First-principles data

harmonic transition-state theory on RPBE//rev-vdW-DF2 predicts that CH3CH2OH* → CH3CH2O* + H* on Rh(111) already carrying 6.0 × 10¹⁴ Cl adatoms/cm² (surface cell area 1.01 nm²) (remark: any barrier to entering the layer is left out) has a base-10 logarithm of the reaction probability per incident gas molecule at 300 °C, if not blocked by the layer of -13.1.

harmonic transition-state theory on RPBE//rev-vdW-DF2 predicts that (CH3)3CNH2* → CH3C(CH2)(CH3)NH2* + H* on Mo(110) precovered with 3.6 PF3/nm² (surface cell area 1.12 nm²) (remark: any barrier to entering the layer is left out; may be too fast, as any rise to the separated fragments isn't counted) has a base-10 logarithm of the reaction probability per incident gas molecule at 300 °C, if not blocked by the layer of -9.4.

harmonic transition-state theory on optB88-vdW//rev-vdW-DF2 predicts that H2O* → OH* + H* on Ru(10-15) already carrying 13.3 × 10¹⁴ O adatoms/cm² (surface cell area 1.35 nm²) (remark: the same calculation in rev-vdW-DF2 missed its lab check on clean surfaces' barriers; the barrier may be too high, as the path starts above the reactants' lowest state; the layer rearranges into a higher form than its reference, and a lower one may exist; the search may have missed a lower arrangement of the layer) has a base-10 logarithm of the reaction probability per incident gas molecule at 300 °C, if not blocked by the layer of -13.4.

harmonic transition-state theory on optB88-vdW//rev-vdW-DF2 gives CH3CH(CH3)OH* → CH3CH(CH3)O* + H* on Ir(111) already carrying 11.6 × 10¹⁴ F adatoms/cm² (surface cell area 1.03 nm²) (remark: the same calculation in rev-vdW-DF2 missed its lab check on clean surfaces' barriers; any barrier to entering the layer is left out; may be too fast, as any rise to the separated fragments isn't counted) a base-10 logarithm of the reaction probability per incident gas molecule at 300 °C, if not blocked by the layer of 0.0.

harmonic transition-state theory on r2SCAN+rVV10//rev-vdW-DF2 gives the reaction Cu(hfac)(vtms)* → Cu(vtms)* + hfac* on Al-terminated θ-CuAl2(001) precovered with 21.9 Cu per nm² (1.83 nm² cell, hfac: hexafluoroacetylacetonate, vtms: vinyltrimethylsilane, SiC5H12) (remark: the same calculation in rev-vdW-DF2 missed its lab check on clean surfaces' barriers; the saddle has no imaginary mode on a rigid slab; the surface itself rearranges; counts from the reactant's rearranged layer; the layer is metastable; may be too fast, as any rise to the separated fragments isn't counted) a log10 of the reactive uptake coefficient per gas-surface collision at T = 300 °C of 0.0.